First-principles data

At the optB86b-vdW level, a parallel bilayer of MoS2 sliding from AbA BcB to AbA CaC stacking (at +2% biaxial strain, sites lettered from the bottom, anions in capitals) (remark: not checked against measurements; this method probably binds layers somewhat too strongly) shows a binding energy per area between adjacent layers of 24.80 meV Å⁻², an energy barrier to lateral sliding of the layers of 16.75 meV per unit cell and an interlayer slip barrier per unit interface area of 1.860 meV Å⁻².